Simulation summary

BiPt4Sb3Sc4 [P-43m] was studied in DFT-HSE06 (remark: doubtful: it includes the strain energy of another functional's geometry), where its mixing energy relative to ScPtSb and ScPtBi in the F-43m structure equals 1.809 meV per atom.
Within r2SCANh, Sc2Pt2BiSb [P-4m2] (remark: doubtful: it includes the strain energy of another functional's geometry) is found to have a mixing energy relative to ScPtSb and ScPtBi in the F-43m structure of 1.918 meV per atom.